gaseous SiCl3(hmds)⁻, doublet, anion of: (bis(trimethylsilyl)amino)trichlorosilane / ωB97X-D3(BJ) / ZPE correction: 6.408 eV
single Ar atom inserted into amorphous MoN, in one cell, at the most stable site, with nearby atoms Mo 2.82, Mo 2.86, N 2.92, N 2.96, N 3.10, N 3.21, N 3.23, Mo 3.31, Mo 3.35, Mo 3.39, Mo 3.43 Å away / r²SCAN (remark: a most stable site has a host atom moved to another place, and a lower one may have been missed; a learned potential made the glass) / partial charge on argon from Bader analysis: -0.06 e / estimated argon partial volume v_Ar: 17.2 Å3 / maximum atomic displacement in the host (occurring for N): 3.03 Å
the gas-phase protolysis SnCl4 + PH3 → Sn(PH2)Cl3 + HCl / ωB97X-D3(BJ) / Sn–Cl interatomic distance for the bond that reacts in the first reactant: 2.28 Å / Mayer's bond order for the reacting tin-chlorine bond in the first-listed reactant: 1.04 / Hirshfeld charge of Sn in the first reactant: 0.56 e / separation between the H and P atoms of the second reactant's reacting bond: 1.42 Å / Mayer bond order of the reacting H-P bond in the second reactant: 0.98
a shorted capacitor of polar (Pca21) ZrO2 (111) between Ru(0001) electrodes, 6 cation planes thick, hcp Ru strained to fit the film, abrupt single-domain model, polarization counted from cubic fluorite, with 1/2 O removed for each outermost cation at its top interface, polarized away from the top interface / RPBE on r2SCAN+rVV10 geometries (remark: not checked against measurements; includes any change in the interface's reconstruction) / uncorrected energy cost of removing oxygen from the stoichiometric interface, with O<sub>2</sub> at 0 K as reference: 3.24 eV per O removed
a-InGaZnO<sub>4</sub> surface at a coverage of 6.9 OH/nm², band of the Ga-O stretch of O bonded to Ga and Zn (mixed with the motion of the slab's own bonds; Zn-O stretch of O bonded to Ga and Zn; one mode per cell) at the reacting site after the step O-H* + O-ZnEt* → (O)2Zn* + C2H6 (earlier: ZnEt2 binds at O-H and loses Et as C2H6), computational cell 1.2 nm² in area / PBEsol (remark: one small patch, and a learned potential made the glass; the product may have lower forms) / mean internuclear distance r of the bonds taking part in the stretch: 1.826 Å
Ru substituting for Ni at the coincidence interface of Si-terminated NiSi2(111) with O-terminated α-quartz SiO2(0001), one solute atom per 0.88 nm², matched at 7:4 surface cells, rotated by 19.1°, SiO2 strained by 2.4% and 2.4% / PBEsol (remark: the same calculation in r2SCAN missed its lab check; an idealized interface, with no sites tried inside the SiO2; the partner has distorted; the conductor would break within itself first; the bare oxygen-rich face may have a lower form) / Rice-Wang ΔW<sub>sep</sub> per solute, solute retained on the cleaved NiSi<sub>2</sub> surface (< 0 embrittling): 0.19 eV
SiH3(NMe2) adsorbed on fluorinated MgO(111), with 13.1 bridging F per nm², non-dissociative adsorption, θ = 1.09 nm⁻² / r2SCAN+rVV10 / E<sub>def</sub>(surface): 0.01 eV / ΔE<sub>def</sub> of the adsorbate: 0.01 eV / E<sub>int</sub> between the deformed adsorbate and surface: -0.41 eV / non-local van der Waals contribution to the adsorption energy: -0.27 eV
clean Co(0001) surface, surface Co atom (bonded to 9 Co, and to Cl and Ti of the adsorbate; 0.1 Å above the adsorbate-free surface's top heavy atom; one of 2 alike) beside the adsorbed product of the step TiCl3* → TiCl2* + Cl* (earlier: TiCl4 dissociates at its bond to Cl), coverage = 1.19/nm2 / PBEsol ΔSCF on r2SCAN+rVV10 geometries (remark: its lab check passed, but had no case like this; the product may have lower forms; about the mean of a spin-split line) / Co 2p3/2 CLS relative to the substrate component: -0.14 eV